Simulation summary

O vacancy with added H and F near the interface of monoclinic HfO2(001) on amorphous SiO2, distance to interface 1 = 0.2 Å, in m-HfO2 | HISS (remark: one site in one model; shallow levels aren't counted; includes a wider rearrangement of the stack) | favoured charge state with the Fermi level at the valence band edge of monoclinic HfO2 2 e | stable charge with the Fermi level at the CBM of monoclinic HfO2 -2 e